loss of one O atom from adsorbed CH3CO to the Ru(0001) surface, leaving CH3C* and O* | harmonic transition-state theory on rev-vdW-DF2 (remark: this method missed its lab check on barriers) | log10 k_fwd (s⁻¹) at 200 °C: 4.0 | log10 k_fwd (s⁻¹) at 300 °C: 5.4 | log10 k_fwd (s⁻¹) at 400 °C: 6.4 | log10 of the site-normalized backward rate constant in s⁻¹ at unit coverages, 300 °C: -5.0
the reaction MoCp(CO)2(NO)* → Mo(cyclo[CCHCHCHCH])(CO)2(NO)* + H* on Mo(110) precovered with 1.7 (Cp) per nm², 1.75 nm² cell | harmonic transition-state theory on RPBE//rev-vdW-DF2 (remark: an adsorbed state may be short-lived; it may split as it lands; the barrier may be too high, as the path starts above the reactants' lowest state; may be too fast, as any rise to the separated fragments isn't counted) | log10 k_fwd (s⁻¹) at 200 °C: -14.5 | log10 k_fwd (s⁻¹) at 300 °C: -9.8 | log10 k_fwd (s⁻¹) at 400 °C: -6.5